First-principles data

At the HSE06 level, a Se-for-Br substitution (Se(Br)) (4-fold site) in CsLi₂Br₃ (P4̄m2) (1 out of 24) shows a substitution energy of 2.79 eV.